Computed values

A sheet of monoclinic Mo2VSe6 (molybdenum vanadium selenide) [Cm] (1 layer) was studied in BEEF-vdW (remark: doubtful: the gap is so narrow that the bands may be crossed or inverted), where its theoretical VBM–CBM gap equals 0.11 eV.
Within MACE-MPA-0 (machine-learned potential), the (010) surface of Ge3SiC4 [Cm] (16.3 Å film) is found to have a γ_surf of 0.56 J/m².
Within r2SCAN, a neutral Ga-site vacancy (site 1 of 2) in trigonal AlGa2BP4 [P3m1] (32-atom cell) is found to have an avg. 1NN radial relaxation around the defect (+ outward, − inward) of -0.123 Å and a largest atomic shift in the host crystal of 0.193 Å.
tetragonal intermetallic Ir2Co3 [I4/mmm] was studied in r2SCAN (remark: doubtful), where its K_0 equals 264 GPa.
Ir substituting for Sn in rock-salt SnTe [Fm-3m] (1 in 16) was studied in LDA, where its theoretical energy of the lowest unoccupied state relative to the highest occupied state equals 0.000 eV.
Within LDA, CrNi4 [I4/m] is found to have a DOS within ~0.2 eV of E_F of 1.263 states/eV per atom.
tetragonal Cs2SbOF5(100) surface [I4mm] (12.6 Å film) was studied in HISS, where its theoretical lowest direct bandgap equals 5.977 eV.
A (100) slab of tetragonal KLi2F3 (potassium lithium fluoride) [I4/mmm] (7.5 Å film) was studied in N12-SX (remark: doubtful: it includes the strain energy of another functional's geometry), where its γ_surf equals 0.45 J/m².
A neutral La vacancy in LaPt [Cmcm] (24-atom cell, La-rich) was studied in PET-MAD-S 1.6 (machine-learned potential), where its E_form equals 3.34 eV.
Within LDA, tetragonal Li4Rb4SeSTe2 [I4mm] is found to have a K_0 of 26 GPa.
Within r2SCAN+rVV10, β-WB(100) surface [Cmcm] (7.9 Å film) is found to have a DOS within ~0.2 eV of E_F of 0.456 states/eV per atom.
Within LDA, tetragonal intermetallic Ru2Al3(110) surface [I4/mmm] (6.5 Å film) is found to have a DOS within ~0.2 eV of E_F of 0.577 states/eV per atom.